1. interstitial carbon at the 48.9° (1 -4 0)/(-10 -2 7) asymmetric Σ51 grain boundary in bcc Mo, site no. 24 of 123 in order of increasing energy from a machine-learning potential, 0.81 solutes per nm²: DFT (r2SCAN) (remark: not checked against measurements) segregation energy vs. lowest-energy bulk site in Mo (E_seg < 0: bound) -1.83 eV